## triclinic C6N3S2F8 (P-1)
r²SCAN+rVV10 results
valence-band separation Ev1 − Ev2: 2.26 eV

## Ba2MgIn2As4 (C2/m)
r²SCAN+rVV10 shifted to the HSE06 gap results
long-wavelength refractive index: 3.30
electronic part of the relative permittivity (εel): 10.9
n at 589 nm: 3.77
long-wavelength Δn: 0.167
birefringence (λ = 589 nm): 0.530
direct-transition absorption onset at α = 1 × 10⁴ cm⁻¹: 1.42 eV

## tetragonal RbK2Mg2Cl7 (I4/mmm)
HSE06 results
calculated Eg^dir: 6.51 eV
calculated SOC-corrected band gap: 6.18 eV

## Sr2AuAs2 (C2/m)
r²SCAN+rVV10 results
calculated VBM–CBM gap: 0.00 eV

## hexagonal YbAuSb (P6_3mc)
r²SCAN results
11 component of the elastic stiffness tensor in Voigt notation: 119 GPa
12 component of the elastic stiffness tensor in Voigt notation: 84.2 GPa
13 component of the elastic stiffness tensor in Voigt notation: 45.5 GPa
33 component of the elastic stiffness tensor in Voigt notation: 71.4 GPa
44 component of the elastic stiffness tensor in Voigt notation: 37.8 GPa

## monoclinic NbIr2Te6 (C2/m)
r²SCAN+rVV10 results
dNN(Ir–Te): 2.64 Å
dNN(Nb–Te): 2.73 Å

## monoclinic Rb3CeU2S6 (C2/m)
r²SCAN+rVV10 results
formation enthalpy: -1.88 eV/atom

## B2 RuGa (Pm-3m)
r²SCAN results
reflectivity at 450 nm: 45 %
reflectivity at 550 nm: 31 %
reflectivity at 633 nm: 27 %
reflectivity at 650 nm: 35 %

## Li3Rh2PuS6 (C2/m)
r²SCAN shifted to the HSE06 gap results
principal index of refraction at λ = 589 nm with vibration direction 54° from c: 2.97
refractive index n at 39° from [010] (λ = 589 nm): 3.04
principal index of refraction at λ = 589 nm with vibration direction 40° from c: 3.13

## SrMn2(PO4)2 (R-3)
r²SCAN+U results
net magnetization: 0.00 μB per atom

## trigonal Ti4Co2Pt3 (P-3m1)
r²SCAN results
fractional change in magnetic moment per fractional change in volume: 0.37
K: 181 GPa

## orthorhombic NbIBrCl2 (Immm)
r²SCAN+rVV10 results
principal component of the electric field gradient at the niobium site: -3.95 ×10²¹ V/m²
asymmetry parameter of the electric field gradient at Nb: 0.43
magnitude of e²qQ/h at the Nb site: 30.5 MHz
highest-frequency Nb NQR line: 5.01 MHz
principal component of the electric field gradient at the iodine site: -31.0 ×10²¹ V/m²
asymmetry parameter of the electric field gradient at I: 0.04

## orthorhombic KTlHgSe2 (Pccm)
r²SCAN+rVV10 results
electron effective mass along [100]: 0.55 m_0
effective electron mass in the c direction: 0.57 m_0
electron mass parallel to the b-axis: 3.8 m_0

## triclinic ScPd4Au5 (P-1)
r²SCAN results
density of states at the Fermi level: 0.30 per eV per atom

## monoclinic K2NaTlCl6 (P2_1/c)
r²SCAN+rVV10 results
valence-band separation Ev1 − Ev2: 0.00 eV

## hexagonal ScTiAl (P6_3/mmc)
r²SCAN results
net magnetization: 0.61 μB per atom